| Compound | Space group | Case | Method | Theoretical HOMO-LUMO energy gap ΔE_HL [eV] |
|---|---|---|---|---|
| Tl2Pb2Se3 | P-1 | Sb substituting for Pb, 1 in 8 | LDA | 0.000 |